Calculated properties

At the LAK with a full core hole on r²SCAN geometries level, an O atom (neighbours Zn at 1.94 Å (which has 4 O), Ga at 1.99 Å (5 O), Zn at 2.16 Å (5 O), In at 2.27 Å (6 O)) in non-crystalline In–Ga–Zn oxide with [In]:[Ga]:[Zn] = 2:1:3 (defect-free, melt-quenched sample 6, broadened by 1 eV, energy scale aligned to the experimental peak of ZnO) (remark: not checked against measurements; a learned potential made the glass) shows a cross section at the 1st of 2 maxima in the O K-edge NEXAFS spectrum of 1.00 Mb and an O K-edge XAS intensity at the top of peak 2 of 2 (as a cross section) of 0.85 Mb.

At the r²SCAN with half a core hole level, an O atom (neighbours Zn at 1.86 Å (which has 4 O), In at 2.04 Å (6 O), In at 2.05 Å (5 O)) in amorphous In-Ga-Zn oxide (In:Ga:Zn = 4:2:3) (defect-free, quenched sample 6, 1 eV broadening, energy scale calibrated to ZnO's measured peak) (remark: not checked against measurements; a learned potential made the glass) shows a cross section at the 1st of 4 maxima in the O K-edge NEXAFS spectrum of 1.03 Mb, an O K-edge XAS intensity at the top of peak 2 of 4 (as a cross section) of 0.92 Mb, a σ_peak (O K-edge XAS, peak 3 of 4) of 0.98 Mb and an O K-edge absorption cross section at the 4th of 4 peaks of 0.58 Mb.